Simulation summary

Within r2SCAN, lithium metaborate dihydrate in #61 is found to have a stiffness matrix element C44 of 20.8 GPa, a stiffness matrix element C55 of 42.0 GPa and a stiffness matrix element C66 of 25.6 GPa.
HfRh7As2 in I4/mmm was studied in r2SCAN, where its stiffness matrix element C11 equals 323 GPa, its stiffness matrix element C12 equals 179 GPa, its stiffness matrix element C13 equals 163 GPa, its stiffness matrix element C33 equals 325 GPa, its stiffness matrix element C44 equals 80.2 GPa and its stiffness matrix element C66 equals 135 GPa.